{"compound": "NiThN2", "space_group": "I4/mcm", "system": "compare: mixture", "method": "RPBE against the same mixture relaxed again", "ΔE_RPBE vs. competing-phase mixture [meV/atom]": 76}
{"compound": "Ti4C2Bi3", "space_group": "Immm", "system": "(001) surface", "method": "r²SCAN+rVV10", "electron work function [eV]": 4.29}
{"compound": "C4N4S3", "space_group": "Pbcn", "system": "(012) surface plane", "method": "r²SCAN+rVV10", "specific surface energy [J/m2]": 0.19}
{"compound": "BeZnGa2As2Te2", "space_group": "P2221", "method": "r²SCAN", "shallow-donor binding energy in the hydrogenic effective-mass approximation [meV]": 11.6, "hydrogenic donor radius [angstrom]": 52.7, "effective static dielectric constant seen by a point charge": 11.8}
{"compound": "Ag3In4O8", "space_group": "P2/m", "method": "r²SCAN", "formation energy [eV atom⁻¹]": -1.19}
{"compound": "Nb7Sb", "space_group": "I4/mmm", "method": "r²SCAN", "atomic volume [A^3/atom]": 18.4}
{"compound": "PaSc5C5", "space_group": "Cm", "method": "HSE06", "calculated energy gap [eV]": 0.51}
{"compound": "Mn15O16", "space_group": "Pmm2", "method": "r²SCAN+U", "net spin moment [μB/atom]": 0.00}